First-principles data

crystal  space group  system  method  remark  result
ordered Cd₀.₂Zn₀.₈S  R3m  -  PBEsol+D3  -  volume per atom 20 Å3/atom
Ba₃Mg₂  P-3m1  -  PBEsol  -  volume per atom 46 Å3/atom
LiSr2AgO4  P4/mmm  +1.5% uniaxial strain along [001]  rVV10  without LO-TO splitting  ω_max(Γ) 547 cm-1
Ni₂C  Pnnm  -  r²SCAN  -  density of states within about 0.2 eV of the Fermi energy 0.237 states/eV per atom
ordered W₀.₅Mo₀.₅Al  Pm  -  PBEsol  -  wavenumber of the lowest-lying optical phonon at the Brillouin zone centre (negative if imaginary) 122.0 cm-1; electron-phonon coupling strength λ 0.468; electron MFP at room temperature 5.570 nm
Y₂O₂Te  I4/mmm  external pressure of 2.5 GPa  PBEsol  -  volume per atom 18 Å3/atom
NiCo₃  Pm-3m  -  OFR2  -  density of states within about 0.2 eV of the Fermi energy 0.988 states/eV per atom; Fermi-surface average of vF 3.339 10⁵ m/s; spin polarization near the Fermi level -71.49 %; largest single-site spin moment (m_max) 1.716 μ_B
Mg₂Si₃GeO₁₀  P-1  -  PBEsol+D3  -  theoretical bandgap energy 4.1 eV